Crystal	Case	Functional	Remark	Electric quadrupole coupling constant C_Q of the O-17 nucleus [MHz]
glassy InGaZnO4	O atom (bonded to 2 In and 2 Ga; 3.44 Å from the defect) at an O vacancy holding one H (charge -1; as H on metal; the missing O was bonded to 3 In and 1 Zn; nearest metals Zn at 1.7 Å, In at 2.0 Å, In at 2.3 Å, In at 2.3 Å and Zn at 3.0 Å)	HSE06 on r2SCAN geometries	such values missed their lab check; a learned potential made the glass; it may ionize in a larger cell; metals trap two of the electrons, and in HSE06 such forms are almost never as stable as charge +1	2.36